DFT results

An N atom (in C11H24N3Zr; bonded to H, 2 C and Zr; donating an H bond to O) of reacted ZrCp(NMe2)3 (turned into C11H24N3Zr (with H from the slab, on O)) on am-Al$_{2}$O$_{3}$ with a surface OH concentration of 7.2 per nm² (coverage 0.45 per nm²) was studied in r2SCAN+rVV10 (remark: one small patch, and a learned potential made the glass; the surface is metastable, as it has a lower form; other products may be lower), where its d_N-H equals 1.03 Å, its d_N-C equals 1.47 Å, its d_N-Zr equals 2.46 Å, its H···acceptor distance of the hydrogen bond donated to O equals 1.86 Å and its height above the topmost non-hydrogen atom of the adsorbate-free surface equals 0.3 Å.